Simulation summary

With r2SCAN, we obtain for a (110)-oriented surface of AlFe<sub>2</sub>Si in Fm-3m, no. 225 an electron work function of 4.64 eV.
With r2SCAN, we obtain for the (112) surface of FePd7 in I4/mmm an electron work function of 4.78 eV.